With transition-state theory on HSE06-D3(BJ)//r2SCAN+rVV10, we obtain for the reaction OH* + CF3C2H4SH → C3H4F3S* + H2O on methylated amorphous SiO2 with 2.8 Si-CH3/nm² and 1.4 OH/nm² (model of SiOCH) (1.45 nm² cell, gas at 10 Pa) (remark: r2SCAN+rVV10 missed its lab check on sticking probabilities; one patch of a glass that a learned potential made; the slab may have a lower form) an Arrhenius activation energy Ea with the adsorbed state as initial state, T = 250 °C of 1.63 eV, a lg(k/s⁻¹) for the reaction starting from the adsorbed state, 250 °C of -3.9, a log10 of the reverse rate constant in s⁻¹ at 250 °C of 2.6 and a log10 of the reactive uptake coefficient at 250 °C of -15.2. Calculations on the reaction NH2* + Si(nBu)(OH)3 → C4H11O3Si* + NH3 (Si(nBu)(OH)3 = butyltrihydroxysilane) on amorphous Si3N4 with 4.3 NH2 and 4.3 NH per nm² (1.16 nm² cell, gas at 10 Pa) with transition-state theory on rev-vdW-DF2//r2SCAN+rVV10 (remark: this method missed its lab check on sticking probabilities; its edge-sharing tetrahedra may be unusually reactive; one patch of a glass that a learned potential made; the slab has a lower form; with estimated vibrations) yield an Arrhenius activation energy Ea with the adsorbed state as initial state, T = 250 °C of 1.03 eV, a lg(k/s⁻¹) for the reaction starting from the adsorbed state, 250 °C of 2.4, a log10 of the reverse rate constant in s⁻¹ at 250 °C of 0.2 and a log10 of the reactive uptake coefficient at 250 °C of -6.1.